Computed values

* monoclinic Na2BiSbSe4 (P2/m): LMBJ electron effective mass m* 0.25 mₑ
* monoclinic AuCuGa2TeSe3 (Cm): r²SCAN+SOC volume 24.4 Å3/atom
* In2NAs (P-4m2): LDA volume 20.8 Å3/atom
* ZnGa4P4S (R3m): PBEsol minimum optical phonon frequency ω_min at the Γ point (imaginary modes negative) 54.60 cm⁻¹, orientationally averaged electronic relative permittivity ε_r,∞ 9.696, average lattice thermal conductivity at room temperature 37.65 W/mK, phonon thermal conductivity perpendicular to the c-axis at room temperature 39.98 W/mK, direction-averaged lattice contribution to the thermal conductivity at room temperature with every element isotopically pure 39.83 W/mK, directionally averaged long-wavelength refractive index 3.114
* hexagonal tungsten trisulfide (P6/mmm): r²SCAN+SOC DOS within ~0.4 eV of E_F 0.476 states/eV per atom
* MgInAlO4 (R3m): PBEsol minimum optical phonon frequency ω_min at the Γ point (imaginary modes negative) 117.9 cm⁻¹, orientationally averaged electronic relative permittivity ε_r,∞ 3.642, directionally averaged long-wavelength refractive index 1.908, linear birefringence (e-ray index minus o-ray index) -0.090
* tetragonal Au2CdSiTe4 (I-4): HSE06 computed minimum vertical band gap 0.552 eV, hole effective mass m_h* harmonically averaged over directions 0.204 mₑ
* orthorhombic Nb2PtAu (Cmmm): PBEsol volume 16.3 Å3/atom
* trigonal Ti3Co2Cu (P-3m1): PBEsol net magnetic moment μ 0.14 μB per atom
* HfPtS2Se2 (P-3m1): BEEF-vdW ΔH_f -0.99 eV per atom
* Y3PdCd2 (P4/mmm): PET-OMat-S (machine-learned potential) K_0 65 GPa
* orthorhombic Hf2ZrN (Cmmm): HSE06 transverse elastic wave velocity in the polycrystal 2.742 km/s, θ_D from the mean sound velocity 348.3 K
* cubic IrPtCuGa (F-43m): optB88-vdW ΔH_f -0.24 eV per atom
* tetragonal KCsO (P4/nmm): HSE06 volume 28.2 Å3/atom
* rhombohedral scandium aluminate (R3c): PBEsol θ_D from the mean sound velocity 779.7 K
* tetragonal barium disulfide (I4/mcm), +0.5% biaxial strain in the (001) plane: HSE06 computed minimum vertical band gap 2.661 eV